Computed values

At the r2SCAN level, the (110) surface of TaMnFeSn in F-43m (10.7 Å film) shows a calculated E$_{g}$ of 0.00 eV.
According to PBEsol, LaGaAl$_{2}$O$_{6}$ in P$\bar{1}$ has a volume of 12.2 Å³ per atom.
According to r2SCAN, a neutral K interstitial defect in Ta$_{2}$O$_{5}$ in Cmmm (28-atom supercell, elemental reference states) has an energy of formation of -1.22 eV.
At the r2SCAN+D4 level, the (100) surface of Cd2ZnS2Te in Imm2 (6.2 Å film) (remark: doubtful: the cells may differ in a second way, such as a distortion that only some of them made, so their differences needn't come from the stated change) shows an EA of 3.73 eV.
At the r2SCAN level, O substituting for S (site 1 of 2) in Rh2S3 in Pbcn (1 in 24) shows a unit-cell parameter a of 8.498 Å, a b of 5.971 Å, a unit-cell parameter c of 6.119 Å, an average distance from the impurity site to the 4 nearest atoms of 2.292 Å and a per-atom volume change ΔV/V$_{0}$ of -1.464 %.
According to MS0, RuSn$_{4}$(010) surface in Ccce (11.8 Å thick film) has a work function φ of 4.00 eV.
According to r2SCAN, Mo incorporated on the Co sublattice in Ta$_{2}$Co in I4/mcm (1 in every 8 substituted) has a unit-cell parameter a of 6.124 Å, a unit-cell parameter c of 5.011 Å, an average distance from the impurity site to the 10 nearest atoms of 2.666 Å and a per-atom volume change ΔV/V$_{0}$ of 2.402 %.
At the SCAN+rVV10 level, Sc$_{3}$Pt$_{2}$(10$\bar{1}$0) surface in P$\bar{3}$m1 (7.9 Å thick film) shows a DOS near E$_{F}$ (about ±0.2 eV) of 0.763 states/eV per atom.